When an O atom (neighbours Ga at 1.86 Å (which has 4 O), Ga at 1.88 Å (4 O), Zn at 1.98 Å (4 O); 2.56 Å from the defect) at interstitial H (charge -1; as H on metal; nearest metals Ga at 1.6 Å, Ga at 2.1 Å, Zn at 3.3 Å, In at 3.3 Å and Ga at 3.3 Å) in amorphous InGaZnO4 is calculated with DFT-r2SCAN (remark: not checked against measurements; a learned potential made the glass; usually not the lowest form at this charge; without the cell's charged background, about 0.2 eV higher per unit of positive charge; with the core hole its sign may differ), the initial-state oxygen 1s core-electron binding energy minus its mean value in the film without defects is -0.40 eV and the initial-state chemical shift of the O 1s XPS binding energy from the same atom's defect-free value is -0.35 eV.